Calculated properties

* γ′-TaCo3, +2% uniaxial strain along [001]: r²SCAN near-Fermi-level density of states (DOS, window half-width ≈ 0.2 eV) 0.702 states/eV per atom, average electron speed at the Fermi level 2.968 10⁵ m/s, ħω_p (directional average) 4.391 eV, unscreened plasma energy in the basal plane 4.356 eV, intraband plasma frequency ωp (E ∥ c) 4.461 eV, direction-averaged ρλ 10.87 10⁻¹⁶ Ω m²
* TiAl3-type TaGa3: PBE near-Fermi-level density of states (DOS, window half-width ≈ 0.2 eV) 0.189 states/eV per atom, average electron speed at the Fermi level 3.757 10⁵ m/s
* tetragonal HfZr2N3 (I4/mmm): optB88-vdW near-Fermi-level density of states (DOS, window half-width ≈ 0.2 eV) 0.317 states/eV per atom
* trigonal Hf2ZrCN2 (P-3m1): LDA near-Fermi-level density of states (DOS, window half-width ≈ 0.2 eV) 0.269 states/eV per atom